DFT results

1. CaPd$_{4}$Ga$_{6}$ in P-6m2: DFT-r2SCAN closest Pd–Ga contact distance 2.54 Å, closest Ca–Ga contact distance 3.22 Å
2. Mg$_{5}$Au$_{4}$Zn$_{4}$ in I4/m: DFT-r2SCAN V$_{zz}$(Zn) 3.97 ×10²¹ V/m², η$_{Q}$(Zn) 0.50, Zn quadrupolar coupling constant C$_{Q}$ (absolute value) 11.7 MHz, highest NQR transition frequency for Zn 3.36 MHz
3. NdMn2 in Ama2: DFT-r2SCAN non-4f contribution to the total magnetic moment 0.07 μB per formula unit, magnetisation excluding the 4f contribution 0.013 T, spin polarization P at E$_{F}$ (%, excl. 4f moments) -39
4. ErZnTl in P6$_{3}$/mmc: DFT-r2SCAN N(E$_{F}$) 0.48 per eV per atom
5. BiHfSnO$_{6}$ in P4$_{2}$nm: DFT-r2SCAN reflection dip wavelength λ$_{dip}$ 420 nm, reflectivity at the dip 10 %
6. CdInCrS4 in Imma: DFT-r2SCAN ΔH$_{f}$ -0.9 eV per atom
7. MgInGa$_{2}$ in P4/mmm: DFT-r2SCAN (remark: metallic, and in good metals electrons carry most of the heat) bulk-to-shear modulus ratio 3.93, longitudinal wave speed c$_{L}$ 3.52 km s⁻¹, shear sound velocity 1.53 km s⁻¹, average sound velocity 1.73 km s⁻¹, Debye characteristic temperature 190 K, lower limit of lattice thermal conductivity 0.50 W/m-K
8. MgHf in R-3m: DFT-r2SCAN Hf 5d orbital occupancy per atom 3.2, centroid of the occupied Hf 5d PDOS (E$_{F}$ = 0) -1.57 eV
9. Ba$_{2}$ZnSi in Amm2: DFT-r2SCAN ΔH$_{f}$ -0.3 eV per atom
10. ErZn$_{2}$ in Imma: DFT-r2SCAN mean atoms-in-molecules (AIM) basin volume for Er 17.0 Å3, mean atoms-in-molecules (AIM) basin volume for Zn 20.1 Å3
11. Rb$_{4}$Br$_{3}$F in P2/c: r2SCAN+rVV10 ΔH$_{f}$ -2.2 eV per atom
12. Mg$_{2}$Rh$_{4}$AlSn in P4/mmm: DFT-r2SCAN mean atoms-in-molecules (AIM) basin volume for Mg 4.9 Å3, mean atoms-in-molecules (AIM) basin volume for Rh 21.1 Å3, mean atoms-in-molecules (AIM) basin volume for Al 6.6 Å3, mean atoms-in-molecules (AIM) basin volume for Sn 16.1 Å3